crystal & space group & system & functional & unit-cell edge length a [Å] & c [Å] & mean dopant-site bond length (CN = 14) [Å] & relative change in mean atomic volume [%] \\
\hline
CrFeAl2 & P4/mmm & W atom occupying a Cr lattice site, 1/8 substitution & LDA & 2.835 & 6.066 & 2.770 & 0.897 \\